DFT results

Y2NiAu intermetallic (Amm2)
functional: r2SCAN
DOS at E_F: 0.59 per eV per atom

CoAu3Al6 intermetallic (P3m1)
functional: r2SCAN
DOS at E_F: 0.18 per eV per atom

lutetium nickel carbide Lu4Ni13C4 (Cmmm)
functional: r2SCAN
DOS at E_F: 0.47 per eV per atom

Sc8P3NSe3 (R-3m)
functional: r2SCAN
DOS at E_F: 0.53 per eV per atom

yttrium palladium gallium silicide Y2Pd4GaSi3 (P-4m2)
functional: r2SCAN
DOS at E_F: 0.47 per eV per atom

Hf3CTe (Cmcm)
functional: r2SCAN
DOS at E_F: 0.26 per eV per atom

CaAuSn2 intermetallic (Cmcm)
functional: r2SCAN
DOS at E_F: 0.28 per eV per atom

Pd6AuSb (P-6m2)
functional: r2SCAN
DOS at E_F: 0.48 per eV per atom

La8GeSe3S4 (R-3m)
functional: r2SCAN+rVV10
DOS at E_F: 0.46 per eV per atom

lanthanum nickel antimonide La3Ni4Sb4 (Immm)
functional: r2SCAN
DOS at E_F: 0.43 per eV per atom

strontium copper silver antimonide SrCuAgSb2 (I-4m2)
functional: r2SCAN+rVV10
DOS at E_F: 0.38 per eV per atom

Er2FeGa8 intermetallic (P4/mmm)
functional: r2SCAN
DOS at E_F: 0.32 per eV per atom

Mg15Zr intermetallic (P-6m2)
functional: r2SCAN
DOS at E_F: 0.42 per eV per atom

HfPdGa intermetallic (P-62m)
functional: r2SCAN
DOS at E_F: 0.25 per eV per atom

Li2ZrGeTe4 (P2/m)
functional: r2SCAN+rVV10
DOS at E_F: 0.019 per eV per atom

La3Pt4P4 (Immm)
functional: r2SCAN
DOS at E_F: 0.33 per eV per atom